DFT (r2SCAN) predicts that triclinic Sn2MgBaSe6 in P1 has a calculated energy band gap of 1.8 eV.
hybrid DFT (HSE06) gives monoclinic Na3CsS10 in P21/c a calculated energy band gap of 2.8 eV.
DD-r2SCANH predicts that post-aragonite CaCO3 has a calculated energy band gap of 8.4 eV.
DFT (r2SCAN) predicts that tetragonal TiThO4 in I41/a has a calculated energy band gap of 4.2 eV.
r2SCAN+rVV10 predicts that monoclinic In3CuTe5 in C2 has a calculated energy band gap of 0.5 eV.
r2SCAN+U gives BeMnCrO4 in P21/c a calculated energy band gap of 1.2 eV.
hybrid DFT (HSE06) gives tetragonal SnK2I6 in I4/m a calculated energy band gap of 1.4 eV.
DFT (r2SCAN) gives B2 CuSc a calculated energy band gap of 0.0 eV. Experiment gives it a band gap of 0 eV (CsCl type, a metal, no gap).